Simulation summary

compound; space group; method; ρ_calc [g/cm³]; signed distance to the hull of all other phases (positive above) [meV atom⁻¹]; E_coh [eV/atom]
AlHTe; C2/m; r2SCAN+rVV10; 4.12; 17; 3.17
K3TlP2; Ibam; r2SCAN; 3.29; 81; 2.28